Calculated properties

Ba2TmOsO6 in Fm-3m by r²SCAN → formation energy -2.82 eV per atom
LaYCu₂Te₄ in No. 12 by HSEsol → volume 27.6 Å³ per atom
Li₃GaB₂O₆ in No. 122 by r²SCAN → formation energy -2.39 eV per atom
CsSnVSe₄ in No. 4 by GGA-PBE → density 4.20 g/cm³, energy above competing phases 3 meV/atom, cohesive energy 3.59 eV/atom
GaSBr in No. 156 by r2SCAN+rVV10 → formation energy -0.86 eV per atom
beta-BaZr(PO₄)₂ by HSE → computed least direct gap 5.76 eV
SrPbF₆ (strontium hexafluoroplumbate) in No. 132 by HSE → computed band gap 5.48 eV
ZnMn₂PN₄ in No. 121 by r²SCAN → volume 10.9 Å³ per atom
V₂O₅ (vanadium pentoxide) in No. 80 by r2SCAN+U → density 1.85 g/cm³, energy above competing phases 58 meV/atom; vs experimental value: V2O5 (shcherbinaite, Pmmn): density 3.36 g/cm³ (synthetic)
CsCdAuO₂ in No. 67 by r2SCAN+rVV10 → volume 20.7 Å³ per atom
NaCa₃MnO₅ in No. 12 by r2SCAN+U → formation energy -2.72 eV per atom
SrAs2O6 in P-31m by PBEsol, at 300 K with vibrations → volume at 300 K with vibrations by PBEsol 12.60 Å³ per atom